evGW0@r2SCAN run on MgCdTeS (Pm), +5.4% shear deformation between [001] and [010] finished: calculated band gap = 2.31 eV
DFT (PBEsol) run on Ta2Co3Cu (R-3m) finished: formation energy = -0.15 eV per atom
HISS run on ordered Hg0.5Zn0.5S (I-42d), pressure: 4.5 GPa finished: lowest optical phonon at the zone centre (negative if imaginary) = 39.37 cm⁻¹
hybrid DFT (HSE06) run on HfNbCSn (P-6m2), constrained to the VNbCSn lattice finished: density of states within about 0.2 eV of the Fermi level = 0.454 states/eV per atom
r2SCAN+SOC run on Zr2BTe (P63/mmc) finished: density of states within about 0.2 eV of the Fermi level = 0.481 states/eV per atom
DFT (PBEsol) run on YPt2Sn (Fm-3m) finished: lowest optical phonon at the zone centre (negative if imaginary) = 41.56 cm⁻¹
optB88-vdW run on Al4TeSeS2Br4 (P1) finished: volume = 28.9 Å³ per atom
rVV10 run on SiH3I (Pmn21) finished: lowest optical phonon at the zone centre (negative if imaginary) = 32.17 cm⁻¹